First-principles data

Ag2ZnSnS4 [I-42m], (101)-oriented surface, Ag-terminated, with S beneath, from the bulk band edges
functional: r2SCAN
E_vac − E_VBM: 6.04 eV